First-principles data

According to r2SCAN with semicore states, an O atom (bonded to 1 In and 3 Zn at 1.88 to 2.20 Å) in amorphous InGaZnO4 of low density (5.24 g/cm³) (defect-free, quenched sample 3) (remark: such values missed their lab check; a learned potential made the glass) has a ¹⁷O quadrupolar coupling constant C_Q of -2.61 MHz.